DFT results

compound  space group  system  theory  remark  result
zinc-blende GaP  F-43m  Mg on Ga's site next to O on P's site, charge -1, spin 1/2, about Cs symmetry, nucleus: P with 4 Ga at 2.35 to 2.36 Å, 5.95 Å from the atom with the most spin, mean of 2 alike  HSE06 hybrid DFT  the isotropic part lacks core polarization  A_iso(³¹P) 63.9 MHz; ³¹P anisotropic hyperfine coupling constant b (A∥ = a + 2b) 5.61 MHz
orthorhombic Si₂Ti  Cmcm, No. 63  Os incorporated on the Si sublattice (Os_Si), lowest-energy inequivalent site, rich limits bounded by the elemental phases or spontaneous vacancy formation, competing compounds not considered  PBEsol on r²SCAN geometries  not checked against measurements  solution energy of Os under Ti-rich conditions, relative to bulk Os -0.25 eV; solution energy of Os under Si-rich conditions, relative to bulk Os 0.76 eV
vapor-phase conversion of CuI into CuH(CH₃O)I via CH₃OH oxidative addition  -  -  PBE0-D3(BJ)//ωB97X-D3(BJ)  the same calculation in ωB97M-V missed its lab check on transition metals' reaction enthalpies; a species has a lower, rearranged form; a species is a high-lying triplet, not what would really form  ΔH of reaction at 298 K 198.0 kJ/mol
(0001)-oriented wurtzite Al₀.₆₇Sc₀.₃₃N between shorted (110)-oriented molybdenum electrodes  -  8 cation planes thick, ordered alloy with zigzag chains of the rarer cation, bcc Mo strained to fit the film, single domain, with Mg in place of all the outermost cations at its top interface, polarized away from the top interface, at the interface that the polarization points toward  r²SCAN+rVV10  not checked against measurements  interplanar distance from the film's interfacial cation layer to the nearest electrode plane 2.58 Å; corrugation of the electrode plane nearest the film 0.42 Å; areal charge density σ of the nearer electrode half from Bader analysis -3.15 e/nm²; average atoms-in-molecules (AIM) charge q(N) of the film's outermost nitrogen -2.22 e; maximum N–cation rumpling at the film's termination (positive for N outward) -0.33 Å
hydroxyl-covered MgO(111) bearing 13.1 bridge-bonded OH per nm²  -  surface O atom (bonded to H and 2 Mg, and to Mo of the adsorbate; donating 2 H bonds to O; 0.5 Å above the adsorbate-free surface's top heavy atom) beside intact adsorbed MoO2Cl2, adsorbed at an areal density of 1.09/nm²  PBEsol ΔSCF on r²SCAN+rVV10 geometries  its lab check passed, but had no case like this; a bond of the surface opens  O 1s binding energy (referenced to the vacuum level of the adsorbate-free surface, calibrated to one measured line) 534.60 eV; O 1s binding energy shift relative to the substrate peak 2.24 eV
Mo(CO)₆/CH₃-covered tetragonal MoSi₂(112) (Si-terminated, 4.8 CH₃/nm²)  -  in-plane cell area 1.65 nm²  rev-vdW-DF2  this method missed its lab check on clean surfaces; an adsorbed state may be short-lived; it binds differently on the clean surface  ΔΔE_ads vs. clean surface (positive = weaker binding) 0.21 eV
conversion of Ta(CH₃O)₄(NH₃)* to Ta(CH₃OH)(CH₃O)₃(NH₂)* on N-terminated ε-TaN(101̄1)  -  -  rev-vdW-DF2  this method puts whole depositions too far uphill  reaction energy with each species adsorbed separately 0.47 eV
a single Hf adatom on Cu(111)  -  -  RPBE  the same calculation in r2SCAN+rVV10 missed its lab check on metal adatoms  E_ads (vs. isolated atom, negative = bound) -3.499 eV
amorphous mixed oxide of indium, gallium and zinc in the atomic proportions 3:1:1  -  O atom (neighbours In at 2.12 Å (which has 5 O), In at 2.21 Å (4 O), In at 2.23 Å (6 O), In at 2.24 Å (6 O); 2.43 Å from the defect) at an O vacancy with one H 3.0 Å away (charge 0; as H on metal; the missing O was bonded to 2 In, 1 Ga and 1 Zn; the metals nearest to the vacant site are In at 2.0 Å, In at 2.1 Å, In at 2.5 Å, Zn at 2.6 Å and Ga at 3.2 Å)  LAK on r²SCAN geometries  not checked against measurements; a learned potential made the glass; this form is never the stable one in HSE06  ¹⁷O isotropic hyperfine coupling constant -62.3 MHz; ¹⁷O hyperfine coupling Axx (smallest-magnitude principal value) -49.4 MHz; ¹⁷O hyperfine principal value (intermediate in magnitude) -49.6 MHz; principal ¹⁷O HFCC (largest in magnitude) -87.9 MHz
transition state for the gas-phase protolysis reaction W(NH₂)₂F₄ + NH₃ → W(NH₂)₃F₃ + HF  -  singlet-state reaction  ωB97X-D3(BJ)  -  d(W–F) of the breaking bond 2.58 Å; W-F Mayer bond order (breaking bond) 0.22; d(H–N) of the breaking bond 1.51 Å; H-N Mayer bond order (breaking bond) 0.22; d(W–N) of the forming bond 2.09 Å; MBO(W···N) for the bond being formed 0.86
SiO₂(101) surface in the α-cristobalite phase with a silanol number of 4.9 OH/nm² (single silanols)  -  etch step (*O)SiCl3 + HCl(g) + H2O(g) → *OH + H2O(g) + SiCl4(g) (HCl breaking the last Si-O back bond, with H2O as the proton's relay; once the site has reacted with 2 HCl), simulation cell of 1.63 nm²  r²SCAN+rVV10  -  new O-H bond length in the product 0.96 Å
monoclinic HfO2  P21/c  Si on Hf's site next to interstitial H, net spin 1 μB at charge 0 and 0 μB at charge -1  HISS  one charge is never the lowest (negative U); such values missed their lab check  classical (Franck-Condon) emission energy for radiative electron capture at charge 0 0.61 eV; vertical optical ionization energy, electron to the conduction band, initial charge state -1 6.21 eV
Al-terminated γ-TiAl(110) with one Ti atom replaced by Zr at a depth of 1.3 Å  -  hkl relative to the axes of the 4-atom unit cell  BEEF-vdW on rescaled rev-vdW-DF2 geometries  the same calculation in rev-vdW-DF2 missed its lab check on pure metals  Zr_Ti defect formation energy with chemical potentials from solid Zr and solid Ti 0.02 eV; segregation energy relative to the equivalent site 4.2 Å below the surface (negative if this site is favored) -0.09 eV
CH₂C(ads) → CHC(ads) + H(ads) on Al/Cu-terminated θ-CuAl₂(101)  -  -  rev-vdW-DF2  this method missed its lab check; the surface itself rearranges  forward barrier Ea,fwd, referenced to the adsorbed reactant 1.12 eV
clean CaO(100) surface  -  reaction CaCl2* + pyridine(g) → CaCl2(py)* (py = pyridine) at a top Ca atom (originally bonded to 5 O), surface area of 1.37 nm² per cell  r²SCAN+rVV10  not checked against measurements; a state may be metastable  reaction energy ΔE for taking up the ligand -0.91 eV
zincblende CdTe  -  Ru interstitial (Ruᵢ)  HSE06 hybrid DFT  a lower state may be missing; spin-orbit coupling matters here, and is left out; less sure for a partly filled d or f shell; this method missed its lab check  (+/0) CTL above the VBM 1.22 eV; (+/0) CTL below the CBM 0.36 eV
wurtzite AlN  -  Ga-Zr pair (Ga_Al–Zr_Al), charge 0, spin 1/2, about Cs symmetry, nucleus: Zr with 5 N at 2.06 to 2.72 Å, part of the defect and with the most spin  DD-PBE0 on HSE06 geometries  hardly checked against measurements for such a metal; the orbital term is left out, and may be large; the isotropic part lacks core polarization  ⁹¹Zr anisotropic hyperfine coupling constant b (A∥ = a + 2b) 18.1 MHz
single Mo adatom on Al(111) with 0.25 ML Ti substituted into the top layer  -  -  transition-state theory on RPBE with r²SCAN+rVV10's prefactor  not checked against measurements; the added element's arrangement is assumed  rate constant k_hop(25 °C) per path, easiest direction 0.74 s⁻¹; rate constant k_hop(100 °C) per path, easiest direction 260 s⁻¹; rate constant k_hop(250 °C) per path, easiest direction 210000 s⁻¹; rate constant k_hop(400 °C) per path, easiest direction 8.8e+06 s⁻¹
amorphous mixed oxide of indium, gallium and zinc in the atomic proportions 3:2:1  -  Zn atom (bonded to 5 O; 3.89 Å from the defect) at an O vacancy (charge 0; the missing O was bonded to 1 In, 1 Ga and 1 Zn; nearest metals Zn at 2.1 Å, In at 2.3 Å, Ga at 2.5 Å, Ga at 2.6 Å and Zn at 3.2 Å)  LAK on r²SCAN geometries  such values missed their lab check; a learned potential made the glass  C_Q(⁶⁷Zn) -18.9 MHz
SnF₄(001)  -  reaction Sn(CH3COO)4* → Sn vacancy + Sn(CH3COO)4(g) at a top Sn atom (originally bonded to 6 F), surface area of 1.65 nm² per cell  RPBE//r²SCAN+rVV10  not checked against measurements  etch product desorption energy 0.78 eV
GeSe₂ with an amorphous structure  -  one NH3 molecule, at the bottleneck of one simulation cell, centered 2.15 Å from the nearest atom of the unperturbed glass, shortest guest–host contact H···Se 2.62 Å  rev-vdW-DF2 on r²SCAN+rVV10 geometries  not checked against measurements; a learned potential made the glass; one of the path's saddles is unconfirmed, so the barrier may be too low; a lower path may be missing  energy barrier for permeation from the gas phase to the highest saddle point on the most favourable path through the glass 0.22 eV; diffusion barrier (highest point on the lowest-barrier path through the glass, relative to the lowest-energy site) 1.11 eV
PtAl2  Fm-3m  Ag on Al's site  RPBE on r²SCAN geometries  not checked against measurements  Ag impurity formation energy, referenced to bulk Ag and bulk Al 1.52 eV
HN(CH₃)₂ surface species on ScSi(010) with Sc and Si in the topmost layer (axis lengths c < a < b)  -  -  rev-vdW-DF2  this method missed its lab check  ΔE_ads (negative for stable adsorption) -1.18 eV; E_f [CH₄(g)/NH₃(g)/H₂(g) reference] 0.72 eV
Sn(NMe2)4 adsorbed on GaN(0001), with OH on three in four of the top Ga atoms and H2O on the rest  -  non-dissociative adsorption, θ = 0.95 nm⁻²  r²SCAN+rVV10  the slab has an unscreened polarization field; the surface is metastable, as it has a lower form  distortion energy of the surface on adsorption 0.15 eV; E_def(adsorbate) 0.21 eV; adsorbate-surface interaction energy relative to the deformed fragments -1.34 eV; non-local dispersion part of the adsorption energy -0.66 eV